First-principles data

DFT-r2SCAN predicts that SiGe (F-43m) with Mg replacing 1.56% of the Si atoms (3.7×10²⁰ cm⁻³) (ordered alloy, neutral dopants in a periodic supercell, undoped r2SCAN lattice parameters, -43m site symmetry) (remark: not checked against measurements) has a mean nearest-neighbor distance of Mg of 2.532 Å, a displacement of Mg from the lattice site of 0.00 Å, a magnetic moment per dopant of 0.16 μB and a mean nearest-neighbor distance of the replaced atom in the undoped host of 2.402 Å.